NaMgIn(SO₄)₃ (R3c, no. 161); DFT (r2SCAN); O 2p orbital occupancy per atom: 4.9; centroid of the occupied O 2p PDOS (E_VBM = 0): -2.90 eV
Ca₂Mn₂As₂N (I4/mmm, no. 139); DFT (r2SCAN); Mn 3d orbital occupancy per atom: 5.4; manganese 3d band centre (filled states only, Fermi level at zero): -3.23 eV; As 4s orbital occupancy per atom: 1.8; arsenic 4s band centre (filled states only, Fermi level at zero): -10.63 eV; As 4p orbital occupancy per atom: 4.6; arsenic 4p band centre (filled states only, Fermi level at zero): -2.40 eV
TbPtSn (P6̄2m, no. 189); DFT (r2SCAN); Sn 5p orbital occupancy per atom: 2.9; tin 5p band centre (filled states only, Fermi level at zero): -3.28 eV
CdCo(AsO4)(OH) (Pnma); r²SCAN+U; Cd 4d orbital occupancy per atom: 9.9; centroid of the occupied Cd 4d PDOS (E_VBM = 0): -7.36 eV; Co 3d orbital occupancy per atom: 7.2; centroid of the occupied Co 3d PDOS (E_VBM = 0): -2.39 eV; H 1s orbital occupancy per atom: 0.3; centroid of the occupied H 1s PDOS (E_VBM = 0): -7.20 eV
C₁₃H₁₂N₄O₉S (P1̄, no. 2); r²SCAN+rVV10; C 2p orbital occupancy per atom: 2.7; centroid of the occupied C 2p PDOS (E_VBM = 0): -4.89 eV; H 1s orbital occupancy per atom: 0.6; centroid of the occupied H 1s PDOS (E_VBM = 0): -6.57 eV; O 2p orbital occupancy per atom: 4.6; centroid of the occupied O 2p PDOS (E_VBM = 0): -3.44 eV
In₁₂Ga₄Ir₂O₁₅ (Pnn2, no. 34); DFT (r2SCAN); In 5s orbital occupancy per atom: 0.9; centroid of the occupied In 5s PDOS (E_VBM = 0): -4.49 eV; In 5p orbital occupancy per atom: 1.2; centroid of the occupied In 5p PDOS (E_VBM = 0): -3.04 eV; Ga 4s orbital occupancy per atom: 0.5; centroid of the occupied Ga 4s PDOS (E_VBM = 0): -6.57 eV
Ca4CuAu (C2/c); DFT (r2SCAN); Cu 3d orbital occupancy per atom: 9.9; copper 3d band centre (filled states only, Fermi level at zero): -3.07 eV; Au 5d orbital occupancy per atom: 9.9; gold 5d band centre (filled states only, Fermi level at zero): -4.77 eV
RbNiIO₆ (P312, no. 149); DFT (r2SCAN); O 2p orbital occupancy per atom: 4.9; centroid of the occupied O 2p PDOS (E_VBM = 0): -2.52 eV
YMnW2O8 (P1); r²SCAN+U; O 2p orbital occupancy per atom: 4.9; centroid of the occupied O 2p PDOS (E_VBM = 0): -4.46 eV
Y₂AlSe (Cmcm, no. 63); DFT (r2SCAN); Y 4d orbital occupancy per atom: 2.1; yttrium 4d band centre (filled states only, Fermi level at zero): -2.36 eV; Al 3p orbital occupancy per atom: 2.4; aluminum 3p band centre (filled states only, Fermi level at zero): -1.78 eV; Se 4p orbital occupancy per atom: 4.6; selenium 4p band centre (filled states only, Fermi level at zero): -4.75 eV
Ca₃In₂Ga₄ (C2/m, no. 12); DFT (r2SCAN); Ga 4p orbital occupancy per atom: 2.6; gallium 4p band centre (filled states only, Fermi level at zero): -2.62 eV
Cr₄O₃F₉ (P1, no. 1); r²SCAN+U; Cr 3d orbital occupancy per atom: 3.8; centroid of the occupied Cr 3d PDOS (E_VBM = 0): -3.38 eV; O 2p orbital occupancy per atom: 4.6; centroid of the occupied O 2p PDOS (E_VBM = 0): -3.55 eV; F 2p orbital occupancy per atom: 5.6; centroid of the occupied F 2p PDOS (E_VBM = 0): -4.41 eV
cesium silver antimony bromide double perovskite (Fm3̄m, no. 225); r²SCAN+rVV10; Sb 5p orbital occupancy per atom: 2.2; Br 4p orbital occupancy per atom: 5.5; centroid of the occupied Br 4p PDOS (E_VBM = 0): -2.83 eV
SrNi₄Ga₆ (P6̄m2, no. 187); DFT (r2SCAN); Ni 3d orbital occupancy per atom: 8.9; nickel 3d band centre (filled states only, Fermi level at zero): -1.96 eV; Ga 4s orbital occupancy per atom: 1.2; gallium 4s band centre (filled states only, Fermi level at zero): -6.48 eV; Ga 4p orbital occupancy per atom: 2.3; gallium 4p band centre (filled states only, Fermi level at zero): -3.75 eV
LaUTiO₆ (P3̄1c, no. 163); r²SCAN+U; La 5d orbital occupancy per atom: 1.0; centroid of the occupied La 5d PDOS (E_VBM = 0): -3.82 eV; La 4f orbital occupancy per atom: 0.2; centroid of the occupied La 4f PDOS (E_VBM = 0): -2.84 eV; U 6d orbital occupancy per atom: 1.5; centroid of the occupied U 6d PDOS (E_VBM = 0): -4.33 eV
Ba₂Cu₂AlF₁₁ (P3₂, no. 145); r²SCAN+U; Ba 5p orbital occupancy per atom: 6.0; centroid of the occupied Ba 5p PDOS (E_VBM = 0): -9.27 eV; Cu 3d orbital occupancy per atom: 9.1; centroid of the occupied Cu 3d PDOS (E_VBM = 0): -2.41 eV; Al 3p orbital occupancy per atom: 0.5; centroid of the occupied Al 3p PDOS (E_VBM = 0): -3.79 eV
Ti₂Fe₃Sn₂ (R3m, no. 160); DFT (r2SCAN); Ti 3d orbital occupancy per atom: 2.9; titanium 3d band centre (filled states only, Fermi level at zero): -1.68 eV; Fe 3d orbital occupancy per atom: 6.8; iron 3d band centre (filled states only, Fermi level at zero): -2.44 eV; Sn 5s orbital occupancy per atom: 1.4; tin 5s band centre (filled states only, Fermi level at zero): -8.27 eV
La₅Co₂Pt (I4/mcm, no. 140); DFT (r2SCAN); Pt 5d orbital occupancy per atom: 9.0; platinum 5d band centre (filled states only, Fermi level at zero): -3.25 eV
Y₄AuSeS₂ (P2/m, no. 10); DFT (r2SCAN); Y 4d orbital occupancy per atom: 2.2; yttrium 4d band centre (filled states only, Fermi level at zero): -3.19 eV; Au 5d orbital occupancy per atom: 9.5; gold 5d band centre (filled states only, Fermi level at zero): -5.33 eV; Se 4p orbital occupancy per atom: 4.6; selenium 4p band centre (filled states only, Fermi level at zero): -4.69 eV
ordered HgBr₀.₅Cl₀.₅ (I4mm, no. 107); r²SCAN+rVV10; Hg 5d orbital occupancy per atom: 9.9; centroid of the occupied Hg 5d PDOS (E_VBM = 0): -5.49 eV; Br 4p orbital occupancy per atom: 5.6; centroid of the occupied Br 4p PDOS (E_VBM = 0): -1.99 eV; Cl 3p orbital occupancy per atom: 5.7; centroid of the occupied Cl 3p PDOS (E_VBM = 0): -2.20 eV
Ni₂Pd₃Cu (P4/mmm, no. 123); DFT (r2SCAN); Ni 3d orbital occupancy per atom: 8.7; nickel 3d band centre (filled states only, Fermi level at zero): -2.01 eV; Pd 4d orbital occupancy per atom: 9.4; palladium 4d band centre (filled states only, Fermi level at zero): -3.10 eV; Cu 3d orbital occupancy per atom: 9.8; copper 3d band centre (filled states only, Fermi level at zero): -2.29 eV
calcite-type scandium borate (R3̄c, no. 167); DFT (r2SCAN); Sc 3d orbital occupancy per atom: 1.1; centroid of the occupied Sc 3d PDOS (E_VBM = 0): -2.93 eV; B 2p orbital occupancy per atom: 1.0; centroid of the occupied B 2p PDOS (E_VBM = 0): -4.31 eV; O 2p orbital occupancy per atom: 5.0; centroid of the occupied O 2p PDOS (E_VBM = 0): -2.56 eV
Bi₁₆O₂₅ (I4̄2m, no. 121); DFT (r2SCAN); Bi 6s orbital occupancy per atom: 1.7; centroid of the occupied Bi 6s PDOS (E_VBM = 0): -8.42 eV; Bi 6p orbital occupancy per atom: 1.4; centroid of the occupied Bi 6p PDOS (E_VBM = 0): -3.73 eV; O 2p orbital occupancy per atom: 5.0; centroid of the occupied O 2p PDOS (E_VBM = 0): -2.63 eV
La₈Co₂C (C2/m, no. 12); DFT (r2SCAN); C 2p orbital occupancy per atom: 3.1; carbon 2p band centre (filled states only, Fermi level at zero): -1.91 eV
Tl₈USe₆ (R3̄, no. 148); r²SCAN+rVV10; Se 4p orbital occupancy per atom: 4.4; centroid of the occupied Se 4p PDOS (E_VBM = 0): -2.40 eV
RbLi₂Be₂F₇ (P2₁/c, no. 14); DFT (r2SCAN); Rb 4p orbital occupancy per atom: 6.0; centroid of the occupied Rb 4p PDOS (E_VBM = 0): -6.33 eV; F 2p orbital occupancy per atom: 5.7; centroid of the occupied F 2p PDOS (E_VBM = 0): -1.38 eV
LaCuSi (I41md); DFT (r2SCAN); Si 3p orbital occupancy per atom: 3.3; silicon 3p band centre (filled states only, Fermi level at zero): -2.16 eV
ZrGeSb (P4/nmm, no. 129); DFT (r2SCAN); Sb 5s orbital occupancy per atom: 1.6; antimony 5s band centre (filled states only, Fermi level at zero): -9.24 eV; Sb 5p orbital occupancy per atom: 3.4; antimony 5p band centre (filled states only, Fermi level at zero): -2.66 eV
Fr₄Pa₃Si₄O₁₇ (C2/m, no. 12); DFT (r2SCAN); O 2p orbital occupancy per atom: 4.9; oxygen 2p band centre (filled states only, Fermi level at zero): -5.64 eV
CeIrI (P3̄m1, no. 164); r²SCAN+rVV10; I 5p orbital occupancy per atom: 5.2; iodine 5p band centre (filled states only, Fermi level at zero): -3.54 eV
IrV2Te6 (C2/m); DFT (r2SCAN); Te 5p orbital occupancy per atom: 4.2; tellurium 5p band centre (filled states only, Fermi level at zero): -3.35 eV
Zr₃Ir (Cmcm, no. 63); DFT (r2SCAN); Zr 4d orbital occupancy per atom: 3.1; zirconium 4d band centre (filled states only, Fermi level at zero): -1.73 eV; Ir 5d orbital occupancy per atom: 7.9; iridium 5d band centre (filled states only, Fermi level at zero): -3.36 eV